DFT results

CrVO3 (R3c) by r2SCAN+U → high-frequency edge of the phonon DOS 689 cm⁻¹, highest longitudinal-optic mode frequency at the Brillouin zone centre 676 cm⁻¹, average phonon frequency 402 cm⁻¹, Debye characteristic temperature from the first moment of the phonon spectrum 771 K, max. phononic bandgap width 0 cm⁻¹, ZPE 74.8 meV/atom
Sr<sub>2</sub>AgCuS<sub>2</sub>F<sub>2</sub> (P-4m2) by r²SCAN (remark: has imaginary modes) → optical permittivity ε<sub>opt</sub> 4.75, n 2.18, birefringence magnitude 0.273, optical reflectivity at photon energies below E<sub>g</sub> 0.138, electronic polarizability 19.0 Å³ per formula unit, highest polar LO phonon frequency 389 cm⁻¹
Sr3CaSn4O12 (Pm) by r²SCAN → average vibrational frequency of the strontium atoms 142 cm⁻¹, average vibrational frequency of the calcium atoms 185 cm⁻¹, average vibrational frequency of the tin atoms 220 cm⁻¹, average vibrational frequency of the oxygen atoms 405 cm⁻¹
NiHfTeO<sub>6</sub> (P-31c) by HSE → optical permittivity ε<sub>opt</sub> 3.99, n 2.00, birefringence magnitude 0.189, optical reflectivity at photon energies below E<sub>g</sub> 0.111, electronic polarizability 12.5 Å³ per formula unit